First-principles data

We ran DFT-PBE on MnSnBi in Fmmm and found that its magnetic moment is 1.02 μB per atom.

We ran PBE+U on monoclinic MnSi2O5 in C2/c, monoclinic and found that its magnetic moment is 0.00 μB per atom.

We ran DFT-PBEsol on Fe2CoPd in Pmmm (-0.5% biaxial strain in the (010) plane) and found that its magnetic moment is 1.91 μB per atom.

As measured, unstrained Mn3Ge (D0_22, I4/mmm) has a saturation moment per atom of 0.23 μB (298 K, composition Mn3.4Ge). When cubic Mn3Ge in Pm-3m, cubic (keeping the Ni3Ge lattice) is calculated with DFT-PBEsol, the magnetic moment is 1.20 μB per atom.